First-principles data

- As1 Mg1 Na1 (space group #129): r²SCAN (remark: without LO-TO splitting) highest zone-center phonon frequency 316 cm-1
- SnGe3S2Se2 (space group Pm), +2.4% biaxial strain in the (001) plane, other dimensions held: rVV10 mean distance to the nearest neighbour 2.545 Å, shortest distance from Sn to its first shell of neighbours 2.708 Å, longest distance from Sn to its first shell of neighbours 2.843 Å